At the r²SCAN level, the (110) surface of fluorite AuAl$_2$ with one H adatom per cell (lateral cell area of 153 Å²) (remark: not checked against measurements; the bare face reconstructs in this cell) shows a fraction of reflected electrons with conserved in-plane wavevector of 0.81 and a probability of electron reflection into another band of 0.21.
According to transition-state theory on ωB97M-V//r2SCAN+rVV10, the reaction Ru(CO)3(dmbd·H)* + H2 → RuH(CO)3* + dmbd·H2 on methylated amorphous SiO2 (a model of SiOCH), with 2.8 Si-CH3 and 1.4 OH per nm², carrying the product of O-H* + Ru(dmbd)(CO)3 → O-Ru(CO)3(dmbd·H)* (1.45 nm² supercell, gas pressure 10 Pa) (remark: not checked against measurements; a higher saddle may lie on the way; one patch of a glass that a learned potential made; the slab may have a lower form) has an Arrhenius activation energy of the reaction from the adsorbed state at 250 °C of 1.04 eV, a decadic logarithm of the rate coefficient in s⁻¹ for reaction out of the adsorbed state at 250 °C of 1.4, a decadic logarithm of the reverse reaction rate constant, k in s⁻¹, at 250 °C of 3.5 and a lg of the reactive collision probability at the surface at 250 °C of -11.3.
At the rev-vdW-DF2//r2SCAN+rVV10 level, the reaction APTES → SiC9H23NO3* (in which the surface's N-Si bond parts; APTES = (3-aminopropyl)triethoxysilane) on amorphous Si3N4 with 4.3 NH2 and 4.3 NH per nm² (1.16 nm² cell) (remark: r2SCAN+rVV10 missed its lab check on barriers; crowded by its periodic images; its edge-sharing tetrahedra may be unusually reactive; one patch of a glass that a learned potential made; the slab has a lower form) shows an activation barrier relative to the adsorbed state of 1.47 eV.
According to PBEsol (partly with r2SCAN force constants) + T-matrix and Boltzmann transport, phosphorus at the nitrogen position in InN (neutral defect, directionally averaged) (remark: the same calculation in r2SCAN missed its lab check; the host's gap nearly or wholly closes in this functional) has a defect concentration giving Δκ$_L$/κ$_L$,0 = −10% at room temperature of 9.6e+18 per cm³ and a defect concentration giving Δκ$_L$/κ$_L$,0 = −50% at room temperature of 1.6e+20 per cm³.
According to PBEsol on rescaled r2SCAN geometries, cleavage through a sheet of Cr on Al sites in the (111) plane of Al (Fm-3m) (3.63 Cr per nm² or 1 per 4 primitive cells of the plane, neutral cell, cut between atomic planes 2.30 Å apart) (remark: the same calculation in r2SCAN missed its lab check) has a change in relaxed cleavage energy per chromium atom (energy of segregation from the crystal to the cleaved surface, negative means embrittlement) of 0.36 eV and a relative change in relaxed cleavage energy compared with the pristine crystal of 10.6 %.
At the r2SCAN ΔSCF level, a Ga atom (neighbours O at 1.95, 1.96, 1.97, 2.01 and 2.05 Å; H at 1.81 Å; nearest metal In at 3.12 Å; 1.81 Å from the defect) at interstitial H (charge -1; as H on metal; nearest metals Ga at 1.8 Å, In at 1.8 Å, In at 2.9 Å, Ga at 3.0 Å and Ga at 3.3 Å) in amorphous indium-gallium oxide (2:1 In:Ga) (remark: not checked against measurements; a learned potential made the glass; usually not the lowest form at this charge; without the cell's charged background, about 0.2 eV higher per unit of positive charge) shows a ΔBE(Ga 2p) relative to the Ga mean in the defect-free film of -0.58 eV.
At the r2SCAN-D4//ωB97X-D3(BJ) level, the gas-phase dissociative ionization e⁻ + CoHF → CoH⁺ + F + 2 e⁻ (remark: not checked against measurements) shows a thermochemical onset at 0 K of 13.12 eV.
At the B2GP-PLYP-D3(BJ)//ωB97X-D3(BJ) level, the gas-phase dissociative electron attachment e⁻ + SnMe2I → SnMeI⁻ + CH3 (remark: not checked against measurements) shows a thermochemical onset at 0 K of -0.03 eV.